- Mg2HgZn2Te5 (space group Imm2), (100) surface, 4.4 Å film: r2SCAN+rVV10 conduction band minimum below the vacuum level 3.16 eV
- Ba2HfO4 (space group I4/mmm, #139), (001) facet, 6.7 Å film: PBE0@PBE conduction band minimum below the vacuum level 0.65 eV
- InGa4AlSb6 (space group Cm, #8), (010) facet, 13.1 Å film: MS0 conduction band minimum below the vacuum level 3.91 eV
- SrSbO2Cl (space group Cmcm, #63), (100) facet, 8.5 Å film: HSE conduction band minimum below the vacuum level 3.68 eV
- SiSn (space group I2_13, #199), (001) facet, 7.1 Å film, hydrogen-capped: HSEsol conduction band minimum below the vacuum level 3.80 eV
- rubidium nickel tribromide (RbNiBr3) (space group P6_3/mmc, #194), (11-20) facet, 7.2 Å film: GGA-PBEsol (remark: not the ground state) conduction band minimum below the vacuum level 4.47 eV
- In2Al3P2As3 (space group C2, #5), (100) facet, 4.5 Å film: r2SCAN+SOC conduction band minimum below the vacuum level 4.68 eV
- HfV2O6 (space group C2/m, #12), (110) facet, 12.9 Å film: AM05 conduction band minimum below the vacuum level 4.19 eV
- GaAl4PAs4 (space group Imm2), (100) surface, 8.0 Å film: AM05 conduction band minimum below the vacuum level 3.99 eV
- Pb3SeTe2 (space group P4/nmm, #129), (100) facet, 11.3 Å film: GGA-PBEsol conduction band minimum below the vacuum level 4.20 eV
- Hf2S3Se (space group P2_1/m, #11), 2D sheet, 3 layers: r2SCAN+rVV10 conduction band minimum below the vacuum level 5.14 eV
- hafnium disulphide (HfS2) (space group R-3m, #166), 2D sheet, 3 layers: MGGAC conduction band minimum below the vacuum level 5.29 eV
- SrLaCuSe3 (space group P2_1/m, #11), (010) facet, 10.3 Å film: SG4 conduction band minimum below the vacuum level 3.59 eV
- Mn2Sn3O8 (space group C2/m, #12), (110) facet, 10.5 Å film: r²SCAN conduction band minimum below the vacuum level 5.01 eV
- CsCdAs, (100)-oriented slab, about 9 Å thick (on the ordered crystal's own axes), with Bi for the outermost As: SCAN+rVV10 conduction band minimum below the vacuum level 2.60 eV
- Bi2Sb3GaTe9 (space group Cm), sheet, 2 layers: r2SCAN+D3(BJ) (remark: doubtful) conduction band minimum below the vacuum level 4.80 eV
- RbKMnF6 (space group F-43m, #216), (110) facet, 11.8 Å film: HSE conduction band minimum below the vacuum level 4.09 eV
- InGaPSb (space group Cm, #8), (010) facet, 4.2 Å film: PBEsol+D3 conduction band minimum below the vacuum level 3.53 eV
- Rb2SrSnTe4 (space group I-42m), (001) surface, 19.9 Å film: BLYP conduction band minimum below the vacuum level 3.91 eV
- Ga5P3As2 (space group C2, #5), (100) facet, 17.5 Å film: LDA conduction band minimum below the vacuum level 3.83 eV
- Cd3Zn2Se2Te3 (space group Imm2, #44), (100) facet, 6.5 Å film: r2SCAN+rVV10 conduction band minimum below the vacuum level 3.75 eV
- AlAsSiS, 2D sheet: HSE (remark: doubtful) conduction band minimum below the vacuum level 3.79 eV
- Bi2Te2Se (space group P2_1/m, #11), (010) facet, 8.7 Å film: LDA (remark: doubtful: the cells may differ in a second way, such as a distortion that only some of them made, so their differences needn't come from the stated change) conduction band minimum below the vacuum level 4.92 eV
- Zr3TiO8 (space group Cmmm, #65), (010) facet, 10.2 Å film: GGA-PBEsol conduction band minimum below the vacuum level 5.11 eV
- ScBi2SbSe6, P substituting for Se (site 2 of 6) in a sheet, 1 in 24: HISS (remark: doubtful) conduction band minimum below the vacuum level 6.18 eV
- SbGaS2Te (space group Cc), (010) surface, 18.6 Å film: N12 conduction band minimum below the vacuum level 4.07 eV
- GaAl4N5 (space group I-4), (100) surface, 7.0 Å film: LDA conduction band minimum below the vacuum level 5.43 eV
- Be2SnSiP4 (space group I-4, #82), (100) facet, 10.5 Å film: HISS conduction band minimum below the vacuum level 5.06 eV
- MgHg2Zn2Te5 (space group R3m), (11-20) surface, 6.7 Å film: AM05 conduction band minimum below the vacuum level 3.54 eV
- K2Mg2Si2O7 (space group P-31m), (10-10) surface, 4.4 Å film: SOGGA conduction band minimum below the vacuum level 1.16 eV
- LaAuO3 (space group P2_1/m, #11), (100) facet, 11.4 Å film: HSE conduction band minimum below the vacuum level 1.87 eV
- AgBS2 (space group P2_1, #4), (100) facet, 13.0 Å film: HSE conduction band minimum below the vacuum level 4.00 eV